Computed values

Task: estimate the DD-r2SCAN result for a nitrogen interstitial defect in baddeleyite-type HfO₂ (total magnetic moment 0 μB for q = +1 and 1 μB for q = 0, metastable configuration at q = 0) (remark: depends on the cell's size; such values missed their lab check).
Answer: E_opt (vertical), electron photoionization to the conduction band from charge 0 1.58 eV

Q: What does DD-r2SCAN give for interstitial silicon in beta-Si₃N₄ (No. 176) (overall spin moment 0 μB when the defect charge is -2, 1 μB when it is -3) (remark: a lower electronic state was found; such values missed their lab check)?
A: The E_opt (vertical), electron photoionization to the conduction band from charge -3 is 2.90 eV and the vertical emission energy for radiative capture of a hole by the defect in charge state -3 is 4.05 eV.

Q: What does DD-r2SCAN give for nitrogen on the oxygen site in ZnGaInO₄ (No. 10) (cation-ordered model, O sublattice site surrounded by 2 Ga + 2 Zn at 1.99 Å on average, spin moment 1 μB at charge +2 and 2 μB at charge +1, higher-energy local minimum at charge +1) (remark: one charge is never the lowest (negative U); such values missed their lab check)?
A: The E_opt (vertical), electron photoionization to the conduction band from charge +1 is 1.53 eV and the vertical emission energy for radiative capture of a hole by the defect in charge state +1 is 2.55 eV.

Task: estimate the r²SCAN result for a lithium interstitial defect in α-quartz SiO₂ (No. 154) (overall spin moment 1 μB when the defect charge is 0, 0 μB when it is -1) (remark: one charge is never the lowest (negative U); such energies were too low in their lab check).
Answer: E_opt (vertical), electron photoionization to the conduction band from charge -1 3.48 eV and vertical emission energy for radiative capture of a hole by the defect in charge state -1 3.13 eV

Q: What does r²SCAN give for a nitrogen interstitial defect in monoclinic Ga₂O₃ (total magnetic moment 1 μB for q = 0 and 0 μB for q = -1, metastable configuration at q = -1) (remark: a lower electronic state was found; such energies were too low in their lab check)?
A: The E_opt (vertical), electron photoionization to the conduction band from charge -1 is 1.40 eV.